{"formula": "amorphous In-Ga-Zn oxide (In:Ga:Zn = 3:1:1)", "case": "O atom (bonded to 3 In and 1 Ga; 3.99 Å from the defect) at an O vacancy (charge 0; the missing O was bonded to 2 In and 1 Ga; nearest metals In at 1.4 Å, Ga at 1.8 Å, In at 2.9 Å, In at 3.3 Å and Zn at 3.5 Å)", "xc": "r²SCAN", "remark": "not checked against measurements; a learned potential made the glass; includes a lasting rearrangement of the glass; with the core hole its sign may differ", "initial-state O 1s core-level shift (CLS) from the mean O binding energy in the defect-free film [eV]": 0.58, "initial-state oxygen 1s core-electron binding energy minus that of the same atom without the defect [eV]": 0.07}
{"formula": "AlN(0001) with 75% of a monolayer of F, counted per top Al atom", "case": "recoil ejection of AlF2 from the surface, collective kick of the AlF2 unit (shared ligands in) along the surface normal, outward, 3 Al–N and 2 F–Al bonds to the surface, Al at −1.69 Å relative to the highest atom, 1.00 nm² cell, 0 K", "xc": "r2SCAN molecular dynamics", "remark": "not checked against measurements; the threshold for a recoil of one of its atoms alone could be quite different", "recoil energy at the ejection threshold [eV]": 18.6, "recoil threshold energy normalised by the frozen-atom removal energy": 1.34}
{"formula": "adsorbate-free Mo(110)", "case": "band of the C-H stretch of CH3 bonded to three Mo (the 2nd highest in wavenumber of 3 such; one mode per cell) at the reacting site after the step InMe3 → InMe2* + Me*, A_cell = 1.1 nm²", "xc": "r2SCAN+rVV10", "remark": "such values missed their lab check in r2SCAN+rVV10; the product may have lower forms", "ω_harm [cm^-1]": 2764, "anharmonic frequency (Morse estimate) [cm^-1]": 2621, "ω_harm (D in place of H) [cm^-1]": 2024}
{"formula": "amorphous In-Ga-Zn-O (In:Ga:Zn = 2:1:3)", "case": "O atom (of a hydroxyl; neighbours Zn at 1.97 Å (which has 4 O), Zn at 1.97 Å (4 O), Zn at 2.10 Å (4 O); H at 0.986 Å; 0.99 Å from the defect) at interstitial H (charge +1; as a hydroxyl; nearest metals Zn at 2.4 Å, Zn at 2.5 Å, Zn at 2.6 Å, Ga at 2.9 Å and Zn at 3.2 Å)", "xc": "r2SCAN with half a core hole", "remark": "such values missed their lab check; a learned potential made the glass; includes a lasting rearrangement of the glass", "ΔE_onset (O K-edge XAS, relative to the same atom without the defect) [eV]": 2.49, "O K-edge absorption centroid shift relative to the same atom without the defect [eV]": 1.23}